Crystal	Case	Theory	Remark	Result
amorphous InGaZnO4 generated with a cooling rate of 3 K/ps	In atom (neighbours O at 2.06, 2.10, 2.16, 2.28 and 2.29 Å; H at 1.95 Å; nearest metal Ga at 2.99 Å; 1.95 Å from the defect) at an O vacancy holding one H (charge +1; as H on metal; the missing O was bonded to 3 In and 1 Zn; nearest metals In at 2.1 Å, In at 2.1 Å, In at 2.5 Å, Zn at 2.7 Å and Ga at 3.1 Å)	HSE06 on r²SCAN geometries	such values missed their lab check, which had only other elements; a learned potential made the glass	C_Q(¹¹⁵In) -174 MHz; asymmetry parameter η of the electric field gradient tensor 0.72
amorphous 2:2:1 indium-gallium-zinc oxide	In atom (bonded to 6 O at 2.08 to 2.28 Å), defect-free, quenched sample 7	LAK on r²SCAN geometries	such values missed their lab check, which had only other elements; a learned potential made the glass	C_Q(¹¹⁵In) -204 MHz
amorphous 2:1:1 indium-gallium-zinc oxide	In atom (bonded to 5 O; 2.87 Å from the defect) at an O vacancy holding two H (charge 0; as two H on metals; the missing O was bonded to 1 In, 1 Ga and 1 Zn; nearest metals Zn at 1.5 Å, Ga at 2.0 Å, In at 2.2 Å, Ga at 2.8 Å and Zn at 3.7 Å)	LAK on r²SCAN geometries	such values missed their lab check, which had only other elements; a learned potential made the glass	C_Q(¹¹⁵In) 312 MHz
amorphous 4:1:1 indium-gallium-zinc oxide	In atom (bonded to 4 O at 2.03 to 2.08 Å), defect-free, quenched sample 1	r2SCAN	such values missed their lab check, which had only other elements; a learned potential made the glass	C_Q(¹¹⁵In) 127 MHz; asymmetry parameter η of the electric field gradient tensor 0.40
amorphous In2O3 (a-In2O3)	In atom (bonded to 6 O; 2.60 Å from the defect) at interstitial H (charge +1; as a hydroxyl; nearest metals In at 2.5 Å, In at 2.5 Å, In at 2.6 Å, In at 2.7 Å and In at 2.8 Å)	HSE06 on r²SCAN geometries	such values missed their lab check, which had only other elements; a learned potential made the glass	C_Q(¹¹⁵In) -189 MHz
amorphous In-Ga-Zn oxide (In:Ga:Zn = 10:1:1)	In atom (bonded to 5 O; 2.84 Å from the defect) at interstitial H (charge +1; as a hydroxyl; nearest metals In at 2.7 Å, In at 2.7 Å, In at 2.8 Å, In at 2.8 Å and In at 2.9 Å)	HSE06 on r²SCAN geometries	such values missed their lab check, which had only other elements; a learned potential made the glass	C_Q(¹¹⁵In) 206 MHz
amorphous 3:1:2 indium-gallium-zinc oxide	In atom (bonded to 5 O; to 6 O without the defect; 2.47 Å from the defect) at an O vacancy holding one H (charge -1; as H on metal; the missing O was bonded to 3 In and 1 Zn; nearest metals Zn at 1.7 Å, In at 2.1 Å, In at 2.4 Å, In at 2.5 Å and In at 3.5 Å)	r2SCAN	such values missed their lab check, which had only other elements; a learned potential made the glass; it may ionize in a larger cell; metals trap two of the electrons, and in HSE06 such forms are almost never as stable as charge +1	C_Q(¹¹⁵In) -91 MHz; asymmetry parameter η of the electric field gradient tensor 0.64